Calculated properties

B2Si3GeP2 [C2] | WC | energy relative to the composition-weighted average of BSi2P and BGe2P in their I-42d forms 1.141 meV atom⁻¹